Calculated properties

Formula  Space group  System  Theory  Result
O3 Se1 Sr1  P2$_{1}$/m, No. 11  -  HSEsol  computed E$_{g}$ 4.99 eV
Ga1 In3 S1 Se3  P3m1, No. 156  at 4 GPa  r²SCAN+D3(BJ)  minimum optical phonon frequency ω$_{min}$ at the Γ point (imaginary modes negative) 28.50 cm⁻¹
K3 Sb1  P6$_{3}$/mmc, No. 194  under biaxial strain of +1% in the (0001) plane  PBEsol  relative change in the (0001) interplanar spacing -0.255 %
S5 Te3 W4  -  2D sheet, ε$_{biax}$ = -1.5% in plane  PBEsol  computed E$_{g}$ 0.00 eV